Calculated properties

DFT (PBE) predicts that Zr4PdPt3Si4 (Pm, monoclinic) has a crystallographic density Dx of 9.769 g/cm³, a mean NN distance of 2.588 Å, a length of lattice vector a of 6.648 Å, a b-axis length of 3.923 Å, a lattice constant c of 7.619 Å and a ∠(a, c) of the conventional cell of 90.09 deg.
PET-OMat-S (machine-learned potential) predicts that Ru4Ge3C (R3, rhombohedral) (+0.5% uniaxial strain along [0001]) has an average volume per atom of 14 Å3/atom.
In the lab, unstrained BN (hexagonal, P63/mmc) shows a band gap of 6.4 eV (approximate). optB88-vdW gives h-BN (P63/mmc) (+1.2% biaxial strain in the (0001) plane) a calculated bandgap energy of 3.5 eV.
DFT (PBE) predicts that monoclinic InGaO3 has a crystallographic density Dx of 5.999 g/cm³, a mean NN distance of 1.925 Å, a length of lattice vector a of 13.21 Å, a b-axis length of 3.269 Å, a lattice constant c of 6.093 Å and a ∠(a, c) of the conventional cell of 101.8 deg.